GaAl2As2Sb (Imm2) (+3.6% equibiaxial strain in (010), other strain components zero) was studied in PBEsol+D3(BJ), where its E_strain equals 30.53 meV per atom and its mean in-plane normal stress in the tension-positive convention equals 5.094 GPa.

YCuOS (P4/nmm) (pressure: 5 GPa) was studied in DFT-PBEsol, where its ε(0) equals 17.3.

ZrHfMo (I4mm) was studied in DFT (LDA), where its electronic density of states near the Fermi level (within about 0.2 eV) equals 1.546 states/eV per atom and its average Fermi velocity equals 2.935 10⁵ m/s.

In4GeBi2S (I-42m) was studied in DFT-PBEsol (remark: without LO-TO splitting), where its highest phonon wavenumber at q = 0 (without LO–TO splitting) equals 201 cm^-1.

Within DFT-PBEsol, MgHg4STe4 (Imm2) (uniaxially strained by -2% along [001]) (remark: without LO-TO splitting) is found to have a highest phonon wavenumber at q = 0 (without LO–TO splitting) of 317 cm^-1.

Cd2SiO4 (I4/mmm) was studied in hybrid DFT (HSE06), where its E_f equals -1.64 eV/atom.

ScPdGa (Cmcm) was studied in DFT-PBEsol, where its E_f equals -0.83 eV/atom.

CdZn3Se2Te2 (R3m) (uniaxially strained by +0.75% along [11-20]) was studied in hybrid DFT (HSE06), where its volume per atom equals 27.6 Å³/atom.

Within DFT-PBEsol, Al6N2P2SbAs (P1) is found to have a compression modulus of 94 GPa.

Within DFT-PBEsol, Cu2ZnPbSe4 (I-4) (pressure: 6 GPa) (remark: without LO-TO splitting) is found to have a highest phonon wavenumber at q = 0 (without LO–TO splitting) of 248 cm^-1.

Within DFT (r2SCAN), CaNi3Zn2 (P6/mmm) (on the lattice of CaNi3Al2) is found to have an avg. NN distance r_NN of 2.512 Å and an average distance from the Zn site to its 6 nearest neighbors of 2.408 Å.

Within DFT-PBEsol, BaMg2Au2 (I4/mmm) is found to have an electron-phonon resistivity at 300 K of 13.9 micro-ohm cm.